According to r2SCAN, Pd2RhGe in Fmmm has a bulk modulus of 185 GPa.
According to r2SCAN, Cs3LuV2O8 in No. 11 has a mean Bader charge (Cs) of 0.87 e, a mean Bader charge (Lu) of 2.27 e, a mean Bader charge (V) of 2.23 e and a mean Bader charge (O) of -1.17 e.
At the r2SCAN level, MgZr2Ga2 in No. 127 shows a nearest neighbours (Ga–Ga) of 2.47 Å, a nearest neighbours (Zr–Ga) of 2.77 Å and a nearest neighbours (Mg–Ga) of 2.81 Å.
At the r2SCAN level, Mg3PdGa in No. 6 shows an interband ε2 (0.5 eV) of 102, an interband ε2 (0.75 eV) of 56, an interband ε2 (1 eV) of 46, an interband ε2 (1.25 eV) of 42, an interband ε2 (1.5 eV) of 35 and an interband ε2 (2 eV) of 25.